First-principles data

According to PET-OMat-S (machine-learned potential), a neutral Fe vacancy in C15 ZrFe2 (Fd-3m) (24-atom cell, Fe-rich) has a formation energy E_f of 2.59 eV. According to GGA-PBEsol, a neutral Li interstitial in SrZrGeO5 (C2/c) (32-atom cell, from the pure elements) has a formation energy E_f of 0.52 eV. According to HSE06 hybrid DFT, a neutral vacant Cu site (site 3 of 4) in HfZrCu₆ intermetallic (Pmm2, orthorhombic) (relative to the pure elements, supercell of 32 atoms) (remark: doubtful: it includes the strain energy of another functional's geometry) has a formation energy E_f of 0.84 eV. At the SevenNet-0 (machine-learned potential) level, a neutral H interstitial in V₂Pd intermetallic (Fd3̄m, cubic) (V-rich case, periodic cell with 24 atoms) shows a formation energy E_f of -0.65 eV. At the SevenNet-l3i5 (machine-learned potential) level, a neutral vacant Ru site in Nb₆RuIn intermetallic (Pm3̄, cubic) (relative to the pure elements, supercell of 32 atoms) shows a formation energy E_f of 3.66 eV. According to r2SCAN meta-GGA, a neutral vacant Au site in V₂NiAu intermetallic (P4/mmm, tetragonal) (relative to the pure elements, supercell of 32 atoms) has a formation energy E_f of 2.63 eV. According to r2SCAN+rVV10, a neutral Ni vacancy (site 3 of 3) in Fe2Pt3Ni3 (Pmmm) (32-atom cell, from the pure elements) (remark: doubtful: it includes the strain energy of another functional's geometry) has a formation energy E_f of 1.53 eV. According to GGA-PBEsol, a neutral vacant Ni site in MgScNi intermetallic (P4/mmm, tetragonal) (relative to the pure elements, supercell of 24 atoms) has a formation energy E_f of 1.24 eV. According to MS0, a neutral vacant Sc site (site 2 of 2) in scandium telluride Sc₃Te₄ (Pbam, orthorhombic) (Sc-rich case, periodic cell with 28 atoms) (remark: doubtful: it includes the strain energy of another functional's geometry) has a formation energy E_f of 1.87 eV. According to r2SCAN meta-GGA, a neutral vacant O site (site 1 of 4) in SiO₂ (Pmma, orthorhombic) (Si-rich case, periodic cell with 36 atoms) has a formation energy E_f of 1.70 eV. According to GGA-PBEsol, a neutral vacant P site (next to 4 Ga) in InGa₃P₂As₂ (Amm2, orthorhombic) (relative to the pure elements, supercell of 32 atoms) has a formation energy E_f of 3.35 eV. According to HSE06 hybrid DFT, a neutral Cr vacancy in Nb3Cr (Fm-3m) (32-atom cell, Nb-rich) (remark: doubtful: it includes the strain energy of another functional's geometry) has a formation energy E_f of 3.44 eV. At the DFT-LDA level, a neutral Sn-on-Hf antisite defect in HfSnS₂Te₂ (P3̄m1, trigonal) (relative to the pure elements, supercell of 24 atoms) (remark: doubtful: it includes the strain energy of another functional's geometry) shows a formation energy E_f of 2.91 eV. At the SevenNet-l3i5 (machine-learned potential) level, a neutral Si-on-Pd antisite defect (5-fold site) in strontium palladium aluminum silicide Sr₂Pd₃AlSi₄ (P4̄m2, tetragonal) (relative to the pure elements, supercell of 30 atoms) shows a formation energy E_f of 0.85 eV. According to HSE06 hybrid DFT, a neutral native Al interstitial in calcium aluminum silicide CaAl₂Si₂ (P6₃/mmc, hexagonal) (relative to the pure elements, supercell of 30 atoms) (remark: doubtful: it includes the strain energy of another functional's geometry) has a formation energy E_f of 1.42 eV. According to r2SCAN meta-GGA, a neutral O interstitial in niobium ruthenium boride Nb₃Ru₅B₂ (P4/mbm, tetragonal) (relative to the pure elements, supercell of 40 atoms) has a formation energy E_f of -0.75 eV.